Computed values

According to PBEsol, Ta3Ru3GeSi2 (P-62m, No. 189) has an atomic volume of 15 Å3/atom.
According to PBEsol, WPtAu (P4/nmm, No. 129) has an atomic volume of 16 Å3/atom.
At the MACE-MPA-0 (machine-learned potential) level, SrAs3 (C2/m) shows an atomic volume of 26 Å3/atom.
At the r2SCAN level, Ag7Au2Cu (Pm, No. 6) shows an atomic volume of 17 Å3/atom.